At the r2SCAN+rVV10 level, BaCu2GeSe4 (space group P3121) shows a bulk-to-shear modulus ratio of 1.97, a compressional wave velocity of 4.04 km/s, a S-wave velocity VS of 2.22 km/s, a vm of 2.48 km/s, a Debye temperature of 254 K and a minimum lattice thermal conductivity κ_min of 0.56 W/mK.
According to r2SCAN, CuZn(SO4)2 (space group P21/c) has a bulk-to-shear modulus ratio of 1.81, a compressional wave velocity of 5.64 km/s, a S-wave velocity VS of 3.18 km/s, a vm of 3.54 km/s, a Debye temperature of 467 K and a minimum lattice thermal conductivity κ_min of 1.3 W/mK.
According to r2SCAN, Mn8Ge2B3 (space group Pmmn, No. 59) (remark: metallic, and in good metals electrons carry most of the heat) has a bulk-to-shear modulus ratio of 1.24, a compressional wave velocity of 6.14 km/s, a S-wave velocity VS of 3.82 km/s, a vm of 4.21 km/s, a Debye temperature of 555 K and a minimum lattice thermal conductivity κ_min of 1.5 W/mK.
According to r2SCAN, LaHf2Co2 (space group I4/mmm, No. 139) (remark: metallic, and in good metals electrons carry most of the heat) has a bulk-to-shear modulus ratio of 3.62, a compressional wave velocity of 3.83 km/s, a S-wave velocity VS of 1.72 km/s, a vm of 1.94 km/s, a Debye temperature of 213 K and a minimum lattice thermal conductivity κ_min of 0.55 W/mK.